First-principles data

* hexagonal CaYPt4Sn2 [P-6m2], Au substituting for Pt (next to 3 Ca, 4 Pt, 3 Sn and 1 Y), substituted fraction x = 1/16: PET-OMAD-S (machine-learned potential) substitution energy 0.4 eV
* hexagonal MgCu2 [P63/mmc], Ag substituting for Mg, substituted fraction x = 1/12: DFT-r2SCAN substitution energy 0.5 eV
* Ag4Cu5 [Cm], Pd substituting for Cu (site 2 of 5), 1 in 20: r²SCAN+rVV10 (remark: doubtful: it includes the strain energy of another functional's geometry) substitution energy -0.5 eV
* triclinic Y3RhSi3 [P-1], Bi substituting for Si (next to 1 Rh, 1 Si and 7 Y), substituted fraction x = 1/12: DFT-r2SCAN substitution energy 0.6 eV